Computed values

Compound, Method, Result
Σ11(113) GB in copper with its compressed site left vacant, PET-MAD (a learned potential), segregation energy per defect -1.18 eV; boundary energy 0.347 J/m²; excess volume 0.151 Å
a (20-23) grain boundary in Ru with O in hole 1 and S for its roomy atom and its tight atom taken out, "r2SCAN (our DFT code, on a learned potential's structure, coarse mesh)", segregation energy per defect -2.21 eV; boundary energy -0.109 J/m²
Σ13(510) boundary of Mo with S segregated to the compact substitutional site, PET-MAD (a learned potential), segregation energy per defect -1.84 eV; boundary energy 0.519 J/m²; excess volume 0.638 Å
Σ5(210) Cu grain boundary (variant 2) co-doped with C (interstitial site 1 and the spacious substitutional site) and O (interstitial sites 2 and 3), r2SCAN, segregation energy per defect -1.14 eV; boundary energy -1.45 J/m²; excess volume 1.46 Å; specific resistance 2.088 fΩ m²
a Σ3(111) grain boundary in Cu with O in hole 2, "LDA (VASP, on a learned potential's structure)", segregation energy per defect -0.259 eV; boundary energy -0.744 J/m²
"Σ19(331) grain boundary in Rh with B in hole 3 and B for its roomy atom and Si for its tight atom, in a 2-fold cell", PET-MAD (a learned potential), segregation energy per defect -0.364 eV; boundary energy 0.655 J/m²; excess volume 1.08 Å
C-doped Mo Σ3(110) twist GB (interstitial site 2), r2SCAN, segregation energy per defect -1.24 eV; boundary energy -0.238 J/m²; excess volume 0.265 Å; specific resistance 0.8685 fΩ m²
"Σ9(221) grain boundary in Mo, second form, with its tight atom taken out, in a 2-fold cell", PET-MAD (a learned potential), segregation energy per defect -2.43 eV; boundary energy 2.16 J/m²; excess volume 0.211 Å
Co Σ11(113) grain boundary with P substituted at the tight site, PET-OMATPES (a learned potential), segregation energy per defect -0.457 eV; boundary energy -0.134 J/m²; excess volume 0.962 Å
Σ5(210) grain boundary in Cu with S at interstitial site 1 and a vacancy at the loose site (2-fold supercell), PET-MAD (a learned potential), segregation energy per defect -0.84 eV; excess volume 1.11 Å
Σ3(112) Rh grain boundary co-doped with S and Cl at interstitial positions 1 and 3 respectively, PET-MAD (a learned potential), segregation energy per defect -1.07 eV; boundary energy -1.08 J/m²; excess volume 2.36 Å
second configuration of the Co Σ7(123) GB with co-segregated interstitials S (site 1) and B (sites 2 and 3), PET-OMATPES (a learned potential), segregation energy per defect -1.65 eV; boundary energy -1.89 J/m²; excess volume 1.02 Å
Ru (10-14) grain boundary (structure 2) with a vacancy at the loose site, "r2SCAN (VASP, on a learned potential's structure, coarse mesh)", segregation energy per defect -0.885 eV; boundary energy 3.07 J/m²
a Σ13(134) grain boundary in Rh with Si in hole 1 and Si in hole 2, PET-MAD (a learned potential), segregation energy per defect -1.49 eV; excess volume 0.742 Å
a Σ19(116) grain boundary in W with Cl in hole 1 and Cl in hole 2 and its tight atom taken out, PET-MAD (a learned potential), segregation energy per defect -3.26 eV; boundary energy -0.985 J/m²; excess volume 1.50 Å
"Σ13(134) Ir grain boundary co-doped with H in interstitial positions 2 and 3, P on the open Ir site and Si on the tight Ir site", PET-MAD (a learned potential), segregation energy per defect -0.63 eV; boundary energy 0.62 J/m²; excess volume 1.06 Å